## monoclinic HfO2, In on the Hf site paired with an interstitial H atom, charge +1, spin 1/2, about C1 symmetry, nucleus: H with 1 O at 0.97 Å and 1 Hf at 2.40 Å, part of the defect, 2.88 Å from the atom with the most spin
PBEsol on HSE06 geometries results
isotropic ¹H hyperfine coupling a: -0.46 MHz
axial ¹H hyperfine coupling b (A∥ = a + 2b): 1.77 MHz
net spin on the atom (in its Voronoi cell): 0.000 electrons